According to HSE, an isolated sheet of Bi₃S₄Sb₃Se₅ (remark: doubtful: it includes the strain energy of another functional's geometry) has a mixing energy relative to isostructural BiSbS₃ and BiSbSe₃ sheets of 1.278 meV atom⁻¹.